DFT results

We ran r2SCAN on an Y₂MnRh₅B₂(110) slab in P4/mbm and found that its electron work function is 3.73 eV.

When a CuNiF₆(011̄2) slab in R3̄ is calculated with r2SCAN+U+rVV10, the ionization potential (IP) is 9.80 eV.

We ran r2SCAN on a Li₂CuGeS₄(101) slab in I4̄2m and found that its surface energy σ is 0.30 J/m^2.

When Li₂Ga₂TiGeO₈ in R3 is calculated with r2SCAN, the volume per atom is 12.7 Å3/atom.

We ran r2SCAN on the (113) surface of Ti3AlSi5 in Cmcm and found that its surface energy σ is 1.80 J/m^2.

When the (100) surface of InClF2 in C2221 is calculated with r2SCAN, the semilocal ionization energy is 9.66 eV and the depth of the conduction band minimum below the vacuum level in semilocal DFT is 6.47 eV.

We ran PBEsol on a dilute Cu solute in WC-type NbN in P-6m2 and found that its ΔH_sol(Cu) is 2.38 eV, its dissolution energy of copper at saturation is 2.38 eV, its volume change per Cu solute atom is -2.1 Å³ and its heat of solution at saturation minus that from the element is 0.00 eV.

When KYZrO₄ in Pmc2₁ is calculated with r2SCAN, the enthalpy of formation is -3.36 eV/atom.